DFT results

FeS2O6F2 (space group P1) was studied in r²SCAN+U, where its mass per unit volume equals 3.04 g/cm^3 and its formation energy ΔE_cp relative to the most competing phases equals 23 meV atom⁻¹. Rh2BiSb (space group P21/m) was studied in DFT-r2SCAN, where its net magnetic moment μ equals 0.00 μ_B/atom. Within DFT-HSE06, Lu2NiAs2 (space group P63/mmc) is found to have a calculated energy gap of 0.00 eV. NaAg5I6 (space group P3m1) was studied in HSE06+D3, where its cell volume per atom equals 31.8 Å³/atom. MnMo2N3 (space group P63/mmc) was studied in DFT-r2SCAN, where its G equals 139 GPa and its E equals 358 GPa. Y12Ni6Pb (space group Im-3) was studied in DFT-r2SCAN, where its calculated energy gap equals 0.00 eV. Within DFT-r2SCAN, BaCa3Si2O8 (space group P-3) is found to have a cell volume per atom of 13.6 Å³/atom. RbGaSi3As4 (space group Cm) was studied in DFT-r2SCAN, where its G equals 21 GPa and its E equals 52 GPa. Within r²SCAN+rVV10, Cs6Cu3Cl10 (space group C2) is found to have a ΔE_f of -1.74 eV/atom. Within r²SCAN+rVV10, ScO(NH2) (space group Pmmn) is found to have a cell volume per atom of 9.8 Å³/atom. NaNi2Si2 (space group I4/mmm) was studied in DFT-r2SCAN, where its ΔE_f equals -0.30 eV/atom. Within DFT-r2SCAN, BeNi2F6 (space group P42/mnm) is found to have a ΔE_f of -2.55 eV/atom. Within HSEsol, AgZn2GaS4 (space group Pmn21) is found to have a net magnetic moment μ of 0.00 μ_B/atom. Within DFT-HSE06, Pb3Nb4O13 (space group R3m) is found to have a calculated energy gap of 3.94 eV. Experimentally, Pb3Nb4O13 (phase not stated) has a band gap of 2.95 eV. Within DFT-r2SCAN, LiBaMn2As3 (space group Pmm2) is found to have a cell volume per atom of 23.1 Å³/atom. Y2CdTe4 (space group Imma) was studied in r²SCAN+rVV10, where its mass per unit volume equals 5.82 g/cm^3, its formation energy ΔE_cp relative to the most competing phases equals 87 meV atom⁻¹ and its atomisation energy per atom equals 4.13 eV/atom.